{"compound": "H-covered (0001̄) surface of 4H-SiC", "system": "reaction CH3(g) + H* → CH4(g) (abstraction by a radical) at a surface C atom, 0.98 nm² simulation cell", "method": "transition-state theory on rev-vdW-DF2//r²SCAN+rVV10", "remark": "r2SCAN+rVV10 missed its lab check on barriers", "log10 of the rate of crossing the barrier in s⁻¹ (from the gas at 1 Torr, per free site, 1100 °C)": 4.1, "log10 of the rate of crossing the barrier in s⁻¹ (from the gas at 1 Torr, per free site, 1350 °C)": 4.2, "log10 of the rate of crossing the barrier in s⁻¹ (from the gas at 1 Torr, per free site, 1600 °C)": 4.3}
{"compound": "amorphous In-Ga-Zn oxide (In:Ga:Zn = 4:1:1)", "system": "O atom (neighbours Ga at 1.86 Å (which has 4 O), In at 2.06 Å (6 O), In at 2.17 Å (6 O); 3.73 Å from the defect) at an O vacancy holding one H (charge -1; as H on metal; the missing O was bonded to 3 In and 1 Ga; nearest metals In at 1.6 Å, In at 1.7 Å, In at 2.5 Å, In at 3.3 Å and In at 3.4 Å)", "method": "r2SCAN", "remark": "such values missed their lab check; a learned potential made the glass; it may ionize in a larger cell; metals trap two of the electrons, and in HSE06 such forms are almost never as stable as charge +1", "quadrupole coupling C_Q of ¹⁷O [MHz]": 4.48, "field-gradient asymmetry η": 0.33}
{"compound": "amorphous SiO₂ with 4.1 × 10¹⁴ F atoms/cm²", "system": "etch step (*O)2SiF2 + FNO(g) → (*O)SiF3 + *ONO (FNO breaking the Si-O back bond), Si site with initial bond lengths Si-F 1.56, 1.58 Å and Si-O 1.60, 1.61 Å, breaking the 1.61 Å bond, 1.45 nm² cell", "method": "HSE06-D3(BJ)//r²SCAN+rVV10 with a ωB97M-V cluster correction", "remark": "r2SCAN+rVV10 missed its lab check on barriers; a lower path may exist; one patch of a glass that a learned potential made; one site of one small amorphous model; the surface is metastable, as it has a lower form", "activation barrier (from the adsorbed state) [eV]": 0.42, "transition-state energy (relative to the separated reactants) [eV]": 0.16, "reverse barrier [eV]": 0.23, "overall barrier (largest rise from any state to a later one) [eV]": 0.42}
{"compound": "monoclinic hafnium zirconate", "space_group": "#7", "system": "Cu-on-Hf substitution, polar orthorhombic phase, Hf and Zr in alternate (001) planes, charge -2, spin 1/2, about C1 symmetry, nucleus: O with 1 Cu at 2.11 Å, 2 Zr at 2.13 to 2.23 Å and 1 Hf at 2.21 Å, 2.11 Å from the atom with the most spin", "method": "r²SCAN on HSE06 geometries", "remark": "in a test radical the isotropic part was over 25% off the all-electron value", "isotropic ¹⁷O hyperfine coupling a [MHz]": -35.2, "axial ¹⁷O hyperfine coupling b (A∥ = a + 2b) [MHz]": -10.6}